Computed values

formula; space group; observed; method; result
tetragonal lithium iodate; P4_2/n, no. 86; LiIO3 (P63): density 4.47 g/cm³ (single crystal), formation enthalpy -120.31 kcal/mol (298 K); r²SCAN; "distance to the convex hull 0.0 meV atom⁻¹; cohesive energy of the solid 3.27 eV per atom; crystal density 4.12 g/cm3; formation energy E_f calculated with spin–orbit coupling (SOC) -0.988 eV per atom"
orthorhombic Fe5Co3; Cmmm, no. 65; -; r²SCAN; "average net Bader charge per Fe atom 0.16 e; average net Bader charge per Co atom -0.26 e"
Zr5Ti7O24; Pc; -; r²SCAN; "m_h* along a 3.1 m_0; hole effective mass perpendicular to the ab plane 13 m_0; hole mass along the b-axis 14 m_0"
monoclinic silver(I) oxalate; P2_1/c, no. 14; -; r²SCAN; "shear modulus 21.4 GPa; Young's modulus (Y) 56.3 GPa; Poisson's ratio σ 0.32; crystal density 5.19 g/cm3; bulk modulus of elasticity 31.6 GPa; universal elastic anisotropy index 5.5"
Sr3BiMnO6; P21/c; -; r2SCAN+U; effective mass of electrons 0.59 m_0
hexagonal CaMg14Hf; P-6m2, no. 187; -; r²SCAN; "plasma frequency ω_p 3.75 eV; Fermi-surface rms average of v_F 4.89 ×10⁵ m/s; electrical resistivity times electron MFP 19.2 ×10⁻¹⁶ Ω m²; ω_p,min 3.38 eV; largest intraband plasma frequency 3.92 eV; electrical resistivity times electron mean free path (ρ·λ) for transport along the best axis 18.2 ×10⁻¹⁶ Ω m²"
NbCoNiZn; F-43m; -; r²SCAN; "mean Bader basin volume V_Bader of Nb 13.4 Å3; mean Bader basin volume V_Bader of Co 13.1 Å3; mean Bader basin volume V_Bader of Ni 13.4 Å3; mean Bader basin volume V_Bader of Zn 12.2 Å3"
orthorhombic Zr3Pd2N; Cmmm, no. 65; -; r²SCAN; "free-carrier plasma energy without interband screening 3.34 eV; smallest principal value of unscreened ħω_p 2.88 eV; lowest plasmon energy 12.66 eV; solar absorptance at zero transmittance 44 %; T_vis of a 10 nm film 26 %; hyperbolic bandwidth 0.00 eV"
Sr2PdSn3; Cm; -; r²SCAN; "mean Bader basin volume V_Bader of Sr 20.5 Å3; mean Bader basin volume V_Bader of Pd 27.7 Å3; mean Bader basin volume V_Bader of Sn 32.5 Å3"
orthorhombic Ba5Sn2Te2; Cmce, no. 64; -; r2SCAN+rVV10; "number of electrons in occupied 5s states per Te atom 1.9; occupied Te 5s band centre relative to the VBM -11.29 eV; number of electrons in occupied 5p states per Te atom 5.4; occupied Te 5p band centre relative to the VBM -3.05 eV"
orthorhombic Ru5Rh7; Cmmm, no. 65; -; r²SCAN; "mean Bader basin volume V_Bader of Ru 13.4 Å3; mean Bader basin volume V_Bader of Rh 13.8 Å3"
monoclinic Ba4CaU3O12; C2/m, no. 12; -; r2SCAN+U shifted to the HSE06 gap; "calculated absorption onset energy minus bandgap 0.06 eV; energy at which direct absorption first reaches 10 per micrometre 5.59 eV; direct contribution to the absorption coefficient at 589 nm 0.89 per μm; ideal solar cell efficiency for a 0.5 μm thick absorber with direct absorption only 21.2 %"